Relaxed structures from a DFT study of Cu(P(CH3)3)Cp adsorbed on Al-terminated θ-CuAl2(001) precovered with 16.4 H per nm²

They can include metastable forms and reference structures, such as a clean host or a free molecule. Learned potentials proposed many of the starting structures, and made any amorphous part.

A slab (Al80C8Cu31H44P), relaxed in rev-vdW-DF2 with the first 60 atoms held:
164
Lattice="13.5152 0 0 0 13.5152 0 0 0 27.5" pbc="T T F"
Al 2.275 0.068 6
Al 5.474 0.428 6
Al 13.447 2.275 6
Al 3.131 2.635 6
Al 7.681 2.771 6
Al 10.88 3.131 6
Al 5.338 4.978 6
Al 8.537 5.338 6
Al 13.087 5.474 6
Al 2.771 5.834 6
Al 10.744 7.681 6
Al 0.428 8.041 6
Al 4.978 8.177 6
Al 8.177 8.537 6
Al 2.635 10.384 6
Al 5.834 10.744 6
Al 10.384 10.88 6
Al 0.068 11.24 6
Al 8.041 13.087 6
Al 11.24 13.447 6
Cu 0 0 7.218
Cu 9.461 1.352 7.218
Cu 5.406 2.703 7.218
Cu 1.352 4.055 7.218
Cu 10.812 5.406 7.218
Cu 6.758 6.758 7.218
Cu 2.703 8.109 7.218
Cu 12.164 9.461 7.218
Cu 8.109 10.812 7.218
Cu 4.055 12.164 7.218
Al 3.987 0.924 8.435
Al 7.186 1.284 8.435
Al 11.736 1.419 8.435
Al 1.419 1.779 8.435
Al 9.393 3.627 8.435
Al 12.591 3.987 8.435
Al 3.627 4.122 8.435
Al 6.826 4.482 8.435
Al 1.284 6.33 8.435
Al 4.482 6.69 8.435
Al 9.033 6.826 8.435
Al 12.232 7.186 8.435
Al 6.69 9.033 8.435
Al 9.889 9.393 8.435
Al 0.924 9.529 8.435
Al 4.122 9.889 8.435
Al 12.096 11.736 8.435
Al 1.779 12.096 8.435
Al 6.33 12.232 8.435
Al 9.529 12.591 8.435
Cu 0 0 9.653
Cu 9.461 1.352 9.653
Cu 5.406 2.703 9.653
Cu 1.352 4.055 9.653
Cu 10.812 5.406 9.653
Cu 6.758 6.758 9.653
Cu 2.703 8.109 9.653
Cu 12.164 9.461 9.653
Cu 8.109 10.812 9.653
Cu 4.055 12.164 9.653
H 12.123 2.704 10.68
Al 7.697 2.892 10.724
Al 5.432 0.429 10.798
Al 3.139 2.535 10.812
Al 8.548 5.391 10.821
Al 13.121 5.546 10.846
Al 10.73 7.717 10.825
Al 2.539 10.37 10.819
Al 10.368 10.951 10.832
Al 8.053 13.004 10.833
Al 11.235 13.449 10.801
Al 5.36 4.976 10.885
Al 2.786 5.82 10.857
Al 0.469 8.093 10.895
Al 4.978 8.125 10.883
Al 8.125 8.539 10.885
Al 5.839 10.685 10.857
Al 13.504 11.268 10.908
Al 2.256 13.504 10.912
Al 0.187 2.175 10.962
Al 10.556 3.293 11.083
Cu 9.479 1.278 12.045
Cu 5.474 2.709 12.086
Cu 1.348 4.048 12.142
Cu 10.896 5.559 12.075
Cu 2.734 8.032 12.136
Cu 12.092 9.504 12.108
Cu 4.056 12.079 12.086
Cu 6.773 6.724 12.16
Cu 8.054 10.783 12.157
Cu 0.043 13.509 12.243
Al 7.158 1.144 12.805
H 13.21 8.726 12.961
Al 3.606 4.061 13.075
Al 9.906 9.424 13.102
Al 4.052 9.894 13.099
H 4.665 13.148 13.111
Al 12.539 4.005 13.193
Al 8.971 6.679 13.187
Al 11.608 1.438 13.25
Al 6.773 4.492 13.324
Al 1.578 6.196 13.409
Al 12.051 7.28 13.437
Al 6.221 11.977 13.426
Al 1.958 12.24 13.391
H 8.855 1.226 13.496
Al 1.22 1.943 13.5
Al 4.642 6.939 13.451
Al 6.964 8.881 13.455
H 1.129 10.711 13.549
Al 12.274 11.507 13.537
H 2.788 1.175 13.629
H 8.376 3.743 13.601
H 10.75 12.363 13.638
H 12.695 13.361 13.579
Al 9.946 4.323 13.95
H 4.247 5.342 13.902
H 13.512 6.553 13.875
H 5.402 9.395 13.906
H 6.787 0.038 13.989
Al 4.38 1.66 14.002
H 9.435 8.073 14.016
Al 1.689 9.179 14.04
Al 9.223 11.781 14.059
H 3.658 3.185 14.562
H 3.17 9.954 14.598
H 9.981 10.299 14.617
H 9.14 5.731 14.675
H 11.423 1.25 14.934
H 6.343 4.543 14.88
H 2.131 5.924 14.902
H 11.512 7.519 14.934
H 5.943 11.486 14.927
H 2.216 12.613 14.922
H 4.707 7.459 14.968
H 7.497 8.834 14.972
H 12.697 11.288 15.063
Cu 11.37 2.935 15.331
H 0.934 8.654 15.336
H 4.901 1.067 15.386
H 8.731 12.552 15.363
C 0.995 2.358 15.509
H 2.034 2.742 15.565
H 7.581 2.793 15.561
H 8.166 1.111 15.83
H 0.2 4.471 15.76
C 0.044 3.408 15.953
C 8.033 2.103 16.286
H 1.263 0.272 16.359
C 0.745 1.227 16.418
P 9.653 2.731 16.849
C 12.834 2.905 17.045
H 8.768 4.987 16.996
H 7.35 2.009 17.145
C 13.268 1.548 17.3
H 12.272 3.529 17.742
C 9.213 4.284 17.714
H 10.261 0.584 17.81
H 12.869 0.892 18.071
H 10.112 4.752 18.14
C 9.998 1.566 18.226
H 8.49 4.086 18.518
H 10.83 1.925 18.844
H 9.1 1.464 18.853

A slab (Al80Cu30H30), relaxed in rev-vdW-DF2 with the first 60 atoms held:
140
Lattice="13.5152 0 0 0 13.5152 0 0 0 27.5" pbc="T T F"
Al 2.275 0.068 6
Al 5.474 0.428 6
Al 13.447 2.275 6
Al 3.131 2.635 6
Al 7.681 2.771 6
Al 10.88 3.131 6
Al 5.338 4.978 6
Al 8.537 5.338 6
Al 13.087 5.474 6
Al 2.771 5.834 6
Al 10.744 7.681 6
Al 0.428 8.041 6
Al 4.978 8.177 6
Al 8.177 8.537 6
Al 2.635 10.384 6
Al 5.834 10.744 6
Al 10.384 10.88 6
Al 0.068 11.24 6
Al 8.041 13.087 6
Al 11.24 13.447 6
Cu 0 0 7.218
Cu 9.461 1.352 7.218
Cu 5.406 2.703 7.218
Cu 1.352 4.055 7.218
Cu 10.812 5.406 7.218
Cu 6.758 6.758 7.218
Cu 2.703 8.109 7.218
Cu 12.164 9.461 7.218
Cu 8.109 10.812 7.218
Cu 4.055 12.164 7.218
Al 3.987 0.924 8.435
Al 7.186 1.284 8.435
Al 11.736 1.419 8.435
Al 1.419 1.779 8.435
Al 9.393 3.627 8.435
Al 12.591 3.987 8.435
Al 3.627 4.122 8.435
Al 6.826 4.482 8.435
Al 1.284 6.33 8.435
Al 4.482 6.69 8.435
Al 9.033 6.826 8.435
Al 12.232 7.186 8.435
Al 6.69 9.033 8.435
Al 9.889 9.393 8.435
Al 0.924 9.529 8.435
Al 4.122 9.889 8.435
Al 12.096 11.736 8.435
Al 1.779 12.096 8.435
Al 6.33 12.232 8.435
Al 9.529 12.591 8.435
Cu 0 0 9.653
Cu 9.461 1.352 9.653
Cu 5.406 2.703 9.653
Cu 1.352 4.055 9.653
Cu 10.812 5.406 9.653
Cu 6.758 6.758 9.653
Cu 2.703 8.109 9.653
Cu 12.164 9.461 9.653
Cu 8.109 10.812 9.653
Cu 4.055 12.164 9.653
Al 0.03 2.241 10.718
Al 7.702 2.929 10.747
Al 10.829 3.178 10.654
Al 5.443 0.42 10.805
Al 3.167 2.561 10.765
Al 2.791 5.827 10.841
Al 10.723 7.689 10.839
Al 2.546 10.364 10.823
Al 5.837 10.676 10.844
Al 10.369 10.946 10.83
Al 8.078 13.013 10.85
Al 5.37 4.979 10.892
Al 8.57 5.476 10.902
Al 13.119 5.571 10.893
Al 0.468 8.102 10.908
Al 4.976 8.104 10.888
Al 8.115 8.534 10.894
Al 13.51 11.262 10.902
Al 2.273 13.492 10.869
Al 11.224 13.459 10.868
H 12.147 2.668 11.664
Cu 9.492 1.383 12.066
Cu 5.424 2.722 12.108
Cu 1.327 4.053 12.098
Cu 10.875 5.503 12.134
Cu 2.728 8.043 12.129
Cu 12.081 9.494 12.088
Cu 8.056 10.79 12.15
Cu 4.035 12.068 12.077
Cu 6.779 6.731 12.195
Cu 0.032 13.493 12.181
Al 7.121 1.143 12.807
Al 1.654 1.75 12.858
Al 9.474 3.693 12.895
H 13.182 8.703 12.948
Al 12.553 3.832 13.103
Al 3.534 4.128 13.093
Al 9.927 9.44 13.121
Al 4.053 9.907 13.112
H 4.683 13.125 13.066
Al 6.62 4.525 13.427
Al 1.511 6.213 13.363
Al 12.019 7.271 13.443
Al 6.208 11.983 13.418
Al 1.918 12.201 13.396
H 12.694 0.036 13.528
H 8.843 1.005 13.46
Al 8.961 6.487 13.488
Al 4.632 7.007 13.483
Al 7.025 8.872 13.486
H 1.124 10.659 13.529
Al 12.27 11.568 13.464
Al 11.461 1.436 13.65
H 10.724 12.373 13.573
H 4.324 5.372 13.837
H 5.402 9.313 13.846
H 13.467 6.536 13.936
H 9.296 8.116 13.891
H 6.76 0.035 13.996
H 2.798 1.237 13.993
H 8.218 3.796 13.976
Al 1.711 9.159 14.072
Al 9.218 11.79 14.079
Al 4.42 1.891 14.186
H 3.57 3.336 14.646
H 3.176 9.969 14.609
H 9.996 10.321 14.624
H 2.188 5.887 14.792
H 11.437 7.668 14.885
H 5.883 11.425 14.884
H 2.1 12.634 14.922
H 6.132 4.426 14.955
H 8.798 5.963 14.993
H 4.612 7.485 15.011
H 7.476 8.905 15.023
H 12.723 11.356 14.977
H 11.107 0.928 15.128
H 8.641 12.565 15.334
H 0.949 8.615 15.351
H 5.009 1.197 15.483
